DFT results

Compound, Case, Method, Remark, Shortest distance from the molecule's Ru to the surface's O [Å], Height of the precursor's Ru above the undisturbed layer's top heavy atom [Å], Net Bader charge of the adsorbed molecule [e]
amorphous SiO2 surface with an OH density of 4.1 nm⁻², "RuO4 adsorbed on a full inhibitor layer of 2,2,6,6-tetramethyl-3,5-heptanedione (enol) (bound by Hthd + OH* → C11H19O2* + H2O; 1.4 per nm²), 1.45 nm² cell", r2SCAN+rVV10, one patch of a glass that a learned potential made; the reference layer relaxed to a lower form; the slab has a lower form, 3.04, -1.9, -0.09